[r2SCAN meta-GGA] NH₄At [Imm2, No. 44], (001) biaxial strain, ε = -1%: strain normal to the (001) plane = 0.944 %
[SCAN] Mg₄Mn₄Sn₂SiGe [Imm2, No. 44]: net magnetic moment = 1.21 μB per atom
[rev-vdW-DF2] Sr₃BaS₄ [Pm3̄m, No. 221]: bulk modulus = 49 GPa
[r2SCAN meta-GGA] MgHgO₂ [R3̄m, No. 166], +1.2% uniaxial strain parallel to [0001] (remark: doubtful: two programs disagree under PBEsol): shortest distance from O to its first shell of neighbours = 2.007 Å
[PET-MAD-S 1.6+D3(BJ) (machine-learned potential)] Sc₂WN₄ [Fddd, No. 70]: bulk modulus = 151 GPa
[DFT (PBEsol)] TaNi₅ [Cmmm, No. 65]: elastic Debye temperature = 439.4 K
[r²SCAN+rVV10] WMo₂Se₂Te₄ [P3m1, No. 156], (0001) biaxial strain, ε = +2%: volume = 25.4 Å³ per atom
[PET-MAD-S 1.6 (machine-learned potential)] RbScF₂BrCl [I4/mmm, No. 139]: transverse speed of sound in a polycrystal = 2.596 km/s, elastic Debye temperature = 297.1 K